crystal & space group & theory & volume [Å³/atom] \\
\hline
Ce2Zr2O7 & Fd-3m & r2SCAN & 14.1 \\
Mg$_{2}$Ag intermetallic & I4/mmm & r2SCAN & 19.2 \\
SnMoO$_{2}$ (tin molybdenum oxide) & C2/m & r2SCAN & 14.7 \\
Ba$_{2}$SrWO$_{6}$ (barium strontium tungsten oxide) & C2/m & r2SCAN & 15.8 \\